First-principles data

We ran PBEsol on HSE06 geometries on a Ga_As center in zinc-blende AsGa (charge -1, spin 1/2, about C3v symmetry, nucleus: As with 4 Ga at 2.45 to 2.46 Å, 8.09 Å from the atom with the most spin, mean of 3 alike) and found that its ⁷⁵As nuclear quadrupole coupling constant is 2.30 MHz and its Voronoi spin population of the atom is 0.016 electrons.